Ti3Ir2In3 (space group P-62m) | r²SCAN | crystal density 10.25 g/cm^3 | E_compound − E_competing phases -27 meV atom⁻¹ | cohesive energy 5.05 eV atom⁻¹ | electronic density of states at the Fermi level N(EF) 0.28 per eV per atom
orthorhombic Y3Cu2Ga (space group No. 63) | r²SCAN (remark: the magnetic order is undecided) | total magnetic moment per atom 0.1 Bohr magnetons per atom
V7W (space group R-3m) | r²SCAN (remark: the magnetic order is undecided) | total magnetic moment per atom 0.0 Bohr magnetons per atom
hexagonal Hf5NiSb3 (space group No. 193) | r²SCAN | modulus of elasticity in shear 68 GPa | modulus of elasticity 173 GPa
trigonal Li3ScBi2 (space group No. 164) | r²SCAN | modulus of elasticity in shear 31 GPa | modulus of elasticity 75 GPa
monoclinic Gd3ScTa12O36 (010) (space group No. 8) | r²SCAN (remark: may be polar) | γ_surf 1.8 J/m²
Ruddlesden–Popper KLaTiO4 | HSE | total magnetic moment per atom 0.0 Bohr magnetons per atom
orthorhombic Zn2AlO2N (010) (space group No. 36) | r²SCAN+rVV10 | semilocal IP 6.31 eV | EA (semi-local DFT) 4.04 eV